Simulation summary

formula & space group & case & experiment & method & result \\
\hline
Na$_{4}$RuIr$_{3}$Ge$_{4}$ & P-42m & - & - & r2SCANh & calculated band gap 0.00 eV \\
ThMo$_{6}$Se$_{3}$S$_{5}$ & R3 & - & - & hybrid DFT (HSE06) & calculated band gap 1.35 eV \\
Nd2O3 & R-3 & - & Nd2O3 (P-3m1): formation enthalpy -442 kcal/mol, or -3.833 eV/atom (298 K) & DFT (r2SCAN) & formation energy -3.59 eV/atom \\
MnIrAl$_{2}$ & I4/mmm & - & - & DFT (r2SCAN) & volume 13.7 Å³/atom \\
CuMg$_{8}$Zn$_{6}$AlTe$_{16}$ & I-42m & - & - & DFT (r2SCAN) & calculated band gap 1.58 eV \\
Li3NbS4 & I41/amd & - & - & derived from HSE06, and from the study of doping limits (r2SCAN+rVV10, against HSE06's band edges) & span between the two doping limits 1.39 eV \\
Cs$_{11}$LiPd$_{6}$I$_{12}$Cl$_{24}$ & P1 & - & - & HSEsol & volume 32.3 Å³/atom \\
CsAsF$_{6}$ & R-3 & - & - & DFT (r2SCAN) & volume 17.1 Å³/atom \\
Ba$_{7}$Al$_{2}$Se$_{9}$ & P312 & - & - & r2SCANh & calculated band gap 2.34 eV \\
Rh2Pd6ZnIn7 & Fd-3m & (110) surface & - & r2SCAN+rVV10 & surface energy 1.26 J/m2 \\
Nd$_{3}$Cu$_{3}$Sb$_{4}$ & I-43d & - & - & DFT (r2SCAN) & volume 23.2 Å³/atom \\
Mg$_{7}$Zn$_{8}$AlOF$_{31}$ & Cm & - & - & derived from HSE06, and from the study of self-trapping (r2SCAN+rVV10, with the carrier's self-interaction removed) & calculated band gap less the depth of the self-trapped hole's level 2.19 eV \\
In$_{2}$Se & P6$_{3}$/mmc & - & - & r2SCAN+rVV10 & volume 27.4 Å³/atom \\
Cs$_{4}$AuI$_{3}$ & P4/mmm & - & - & r2SCAN+rVV10 & formation energy -1.42 eV/atom \\
SbSeCl & P3m1 & - & - & r2SCAN+D4 & shear modulus 13 GPa; Young's modulus 33 GPa \\
AgAl(NH$_{3}$)F$_{4}$ & P2$_{1}$ & - & - & hybrid DFT (HSE06) & calculated band gap 4.31 eV \\